Calculated properties

Within r2SCAN+rVV10, Sr2Ta2O7 (strontium pyrotantalate) (Cmc21, no. 36) is found to have a total magnetic moment per atom of 0.00 μB/atom.
Ag5Hf2F13 (P1, no. 1) was studied in r2SCAN+rVV10, where its total magnetic moment per atom equals 0.00 μB/atom.
Within DFT (r2SCAN), Sr15Co2Sc2Ti6O35 (P-1, no. 2) (remark: the magnetic order is undecided) is found to have a total magnetic moment per atom of 0.07 μB/atom.
Ba4Sr2Mg2MnTiMo2O18 (Immm, no. 71) was studied in r2SCAN+U, where its total magnetic moment per atom equals 0.00 μB/atom.
Within DFT (r2SCAN), Ho3Ni6Si2 (Im-3m) (remark: 4f moments left out) is found to have a total magnetic moment per atom of 0.00 μB/atom.
KPd5 (P6/mmm, no. 191) was studied in DFT (r2SCAN), where its total magnetic moment per atom equals 0.00 μB/atom.
Within DFT (r2SCAN), CsPd14AgBS2 (P3, no. 143) is found to have a total magnetic moment per atom of 0.00 μB/atom.
ScInSe2 (R3m, no. 160) was studied in r2SCAN+rVV10, where its total magnetic moment per atom equals 0.00 μB/atom.
Within DFT (r2SCAN), Na2Nd2Cu(BO3)3 (Ima2) (remark: 4f moments left out) is found to have a total magnetic moment per atom of 0.00 μB/atom.
Within DFT (r2SCAN), Rb4InHf3SbO12 (P3m1, no. 156) is found to have a total magnetic moment per atom of 0.00 μB/atom.
Within DFT (r2SCAN), AgAlCl4 (silver tetrachloroaluminate) (Cmmm, no. 65) is found to have a total magnetic moment per atom of 0.00 μB/atom.
V48Ga15BC16 (Fmm2, no. 42) was studied in DFT (r2SCAN), where its total magnetic moment per atom equals 0.00 μB/atom.
La3AuMo6O24 (P1, no. 1) was studied in r2SCANh, where its total magnetic moment per atom equals 0.00 μB/atom.
Within r2SCAN+rVV10, CuCd2AlTe4 (I-42m, no. 121) is found to have a total magnetic moment per atom of 0.00 μB/atom.
Ga5As3Te3 (P31m, no. 157) was studied in DFT (r2SCAN), where its total magnetic moment per atom equals 0.00 μB/atom.
Within DFT (r2SCAN), norsethite barium magnesium carbonate (R-3c, no. 167) is found to have a total magnetic moment per atom of 0.00 μB/atom.
Within DFT (r2SCAN), Zr5In4C4 (P-3m1) is found to have a total magnetic moment per atom of 0.00 μB/atom.
Nb4Pd7Mo8Se8S16 (R3m, no. 160) was studied in DFT (r2SCAN), where its total magnetic moment per atom equals 0.00 μB/atom.
Within hybrid DFT (HSE06), PbWO4 (P21/m) is found to have a total magnetic moment per atom of 0.00 μB/atom.
SrCaN (P3m1, no. 156) was studied in vdW-DF-cx, where its total magnetic moment per atom equals 0.00 μB/atom.
Within DFT (r2SCAN), Ga3BO6 (Pnma, no. 62) is found to have a total magnetic moment per atom of 0.00 μB/atom.
Hf13Ta3N16 (Pm-3m, no. 221) was studied in DFT (r2SCAN), where its total magnetic moment per atom equals 0.00 μB/atom.
AlAsO4 (aluminum arsenate) (P2/c, no. 13) was studied in r2SCAN+rVV10, where its total magnetic moment per atom equals 0.00 μB/atom.
Sc7Pd40Sn8Si (I4/mmm) was studied in DFT (r2SCAN), where its total magnetic moment per atom equals 0.00 μB/atom.